Simulation summary

Crystal  Symmetry  System  Method  Remark  Result
AgBi2S3F  P21/m  -  rev-vdW-DF2  doubtful: it includes the strain energy of another functional's geometry  formation energy per atom -0.75 eV per atom
Co5Al3  P3m1  -  r²SCAN  doubtful  shear modulus (VRH average) 53.89 GPa; Hill Young's modulus E_H 144.8 GPa; elastic tensor component C11 227.2 GPa; elastic tensor component C12 155.3 GPa; elastic tensor component C13 77.05 GPa; elastic tensor component C33 314.6 GPa
NbPt2SSe5  P3m1  under 3 GPa pressure  MS1  -  density of electronic states g(E) within roughly 0.2 eV on either side of the Fermi level 0.298 states/eV per atom
Ag5Cu3  P2/m  -  r²SCAN  -  density of electronic states g(E) within roughly 0.2 eV on either side of the Fermi level 0.298 states/eV per atom
Ac2SiI2  P-3m1  -  rev-vdW-DF2  -  lattice parameter a 4.625 Å; unit-cell edge length c 11.00 Å; D_calc 5.996 g/cc; mean nearest-neighbour distance 3.271 Å; minimum first-shell distance around Ac 3.177 Å; maximum first-shell bond length around actinium 3.411 Å
SnSc6Te10  R-3m  -  r2SCAN+D3(BJ)  -  hole effective mass (harmonic mean over directions) 0.652 m0
face-centered cubic elemental rhodium  -  uniaxial strain ∥ [111]: +1.2%  LDA  -  density of electronic states g(E) within roughly 0.2 eV on either side of the Fermi level 1.261 states/eV per atom; avg. Fermi velocity v_F 6.290 10⁵ m/s; ΔE vs. the undeformed cell 3.339 meV/atom; σ_uniaxial (tensile > 0) 6.438 GPa
carbon dioxide  Pbcn  under 3 GPa pressure  evGW0@r2SCAN  -  computed min. direct gap 10.97 eV